Crystal  Case  Functional  Remark  Log10 of the rate per bond in s⁻¹ (in equilibrium with the gas at 1 bar, 25 °C)
sp²-hybridized amorphous BN  reaction B-N + NH3 → B-NH2 + H-N of one molecule with one B-N bond, one bond chosen as representative, 1.5 Å long, coordination 3 N at the attacked B and 3 B at the leaving N, angles to the bond at that N 114° and 115°  transition-state theory on r²SCAN+rVV10  not checked against measurements; the glass is a bond-switching model; other bonds change too; may be several orders of magnitude too high; the highest of 2 saddles; no tunnelling or back reaction  -29.3